Compound, Symmetry, Method, Lowest optical phonon at the zone centre (negative if imaginary) [cm⁻¹]
IrCo5Ag2, Amm2, MACE-MPA-0 (machine-learned potential), 49.34
HfPdRuGa, F-43m, MACE-MPA-0 (machine-learned potential), 140.5